r²SCAN gives the (112̄0) face of BiZnFr in P6̄m2 (11.7 Å slab) a surface energy σ of 0.26 J m⁻².

PBEsol gives vanadium at the Os position in OsNbLi₂O₆ in R3̄ (site fraction 1/4) (remark: not the ground state) an electronic DOS in a window of about ±0.4 eV centered on the Fermi energy of 0.348 states/eV per atom, a spin polarization near EF of 7.27 %, a total spin moment ms of the cell of 3.588 μ_B and a highest spin moment of any atom of 0.508 μ_B.

r2SCAN+D3(BJ) gives a neutral Se vacancy (site 2 of 5) in Pt₃HfS₃Se₅ in Cm (24 atoms/cell) an average outward relaxation of the first-neighbor shell around the defect of 0.090 angstrom and a largest displacement of a host atom of 0.145 angstrom.

r²SCAN predicts that Pd₂PtFe₃ in Pmmm has a magnetic moment of 1.73 μ_B/atom.

r2SCAN+rVV10 predicts that the (010) face of Na₂CsH₂F in Immm (6.9 Å slab) has an electron affinity (EA) of 0.47 eV.

PBEsol gives the (110) face of AgCoZr₄ in P4/mmm (4.5 Å slab) a magnetic moment of 0.00 μ_B/atom.

PBEsol gives Ge at the Cu position in Cu₂Ti₄O in Fd3̄m (site fraction 1/8) a ΔE_sub of -1.12 eV.

AM05 predicts that W at the Mo position in D019 Co₃Mo (with 25% tungsten) has an electronic DOS in a window of about ±0.4 eV centered on the Fermi energy of 0.911 states/eV per atom, a spin polarization near EF of -3.52 %, a total spin moment ms of the cell of 2.675 μ_B and a highest spin moment of any atom of 0.279 μ_B.

r2SCAN+rVV10 predicts that a neutral Se-on-S antisite (next to 2 Mo and 1 W) in WMo3S2Se6 in Pm (24-atom cell) has an average outward relaxation of the first-neighbor shell around the defect of 0.024 angstrom and a largest displacement of a host atom of 0.026 angstrom.

PBEsol gives neutral Zr on the Nb site in NbZrN₂ in P6₃mc (32 atoms/cell) an electronic DOS in a window of about ±0.4 eV centered on the Fermi energy of 0.374 states/eV per atom.

HISS gives the (110) face of thortveitite-type Ca₂As₂O₇ (5.5 Å slab) (remark: doubtful: the cells may differ in a second way, such as a distortion that only some of them made, so their differences needn't come from the stated change) a computed direct band gap of 6.516 eV.

PBEsol predicts that ordered Sr₂Mg₀.₅Zn₀.₅As₂ in Cm has a formation energy of -1.01 eV/atom.

HSE12 predicts that Zr substituting for Ca (next to 4 Au and 3 Pt) in Ca2PtAu in Amm2 (1 in 12) has an electronic DOS in a window of about ±0.4 eV centered on the Fermi energy of 0.329 states/eV per atom.

r2SCAN+rVV10 predicts that Nb at the Zn position in LiNbO3-type SnZnO₃ in R3c (site fraction 1/8) has a ΔE_sub of 0.87 eV.

PBEsol predicts that P at the S position (site 4 of 4) in Zn₅CdS₄Te₂ in P3m1 (site fraction 1/16) has a ΔE_sub of 1.91 eV.

N12 predicts that Sc at the Gd position in M-type TaGdO₄ (site fraction 1/4) has a total spin moment ms of the cell of 21 μ_B and a highest spin moment of any atom of 6.751 μ_B.

r2SCAN+rVV10 gives Mo at the vanadium position in VCa₂N₃ in Cmc2₁ (site fraction 1/6) a ΔE_sub of 1.94 eV.

r2SCAN+D3(BJ) gives a two-dimensional structure of ordered Hf₀.₄Zr₀.₄Ti₀.₂Se₂ in Cm (1 ML) a cleavage energy of 0.36 J m⁻².

r²SCAN predicts that Ca8Mg4Pd11AuAs16 in I-4m2 has an electronic DOS in a window of about ±0.4 eV centered on the Fermi energy of 0.343 states/eV per atom.

optPBE-vdW gives Cl at the P position (6-fold site) in Co₅LaP₃ in Cmcm (site fraction 1/12) a ΔE_sub of 2.67 eV.

r²SCAN predicts that a neutral As vacancy (site 3 of 7) in Al₃GaIn₃As₇ in Imm2 (28-atom cell, μi = μi(pure element)) (remark: doubtful: it includes the strain energy of another functional's geometry) has a formation enthalpy of 3.30 eV.

mBEEF gives a two-dimensional structure of Ga₃In₃SeTe₅ in Cm (2-layer-thick film) (remark: doubtful) an electron affinity (EA) of 3.85 eV.

HSE06 predicts that the (112̄0) face of ordered Cd₀.₂Hg₀.₄Zn₀.₄Se in R3m (8.4 Å slab) has an electron affinity (EA) of 4.21 eV.

PBEsol predicts that PdFeCl4 in I-4 has a computed energy gap between occupied and unoccupied states of 0.000 eV.